DFT results

the Mn-Ru-Ga compound MnRu₅Ga₄ in P4/mmm, #123 was studied in PBEsol, where its density equals 10.54 g/cm³, its mean distance to the nearest neighbour equals 2.568 Å, its lattice constant a equals 2.981 Å, its lattice constant c equals 14.88 Å and its mean distance from the Ru site to its first shell of neighbours equals 2.668 Å.
In3AlP2Sb2 in Pm was studied in SevenNet-l3i5 (machine-learned potential) (remark: without LO-TO splitting), where its highest zone-center phonon equals 349 cm⁻¹.
strontium zirconium lead oxide (Sr₂ZrPbO₆) in Pmma, #51 was studied in PBEsol, where its formation energy equals -2.58 eV per atom.
Within PBEsol, cubic PuAl₃ ((001) plane strained biaxially by +4.5%) is found to have a density of states within about 0.4 eV of the Fermi level of 1.157 states/eV per atom, a highest zone-centre vibration of the computed cell of 273.2 cm⁻¹, an energy relative to the unstrained cell of 37.24 meV/atom and a mean in-plane stress, positive in tension of 6.304 GPa.
Within AM05, BaPtZnGa2 in I-4m2 is found to have a volume of 21.1 Å³ per atom.
the Co-Ni-Al compound Co₂NiAl in Fm-3m, #225 (-0.8% uniaxial deformation along [111]) was studied in PET-OMat-S (machine-learned potential), where its volume equals 11.2 Å³ per atom.
Pt3O8 in R-3 was studied in MACE-MPA-0 (machine-learned potential), where its elastic constant C44 equals 86.86 GPa, its Poisson's ratio (Hill average) equals 0.209, its longitudinal speed of sound in a polycrystal equals 4.364 km/s, its transverse speed of sound in a polycrystal equals 2.646 km/s and its elastic Debye temperature equals 389.9 K.
Within PBEsol, niobium bismuth oxide (NbBi₆O₁₂) in R-3, #148 is found to have a formation energy of -1.54 eV per atom.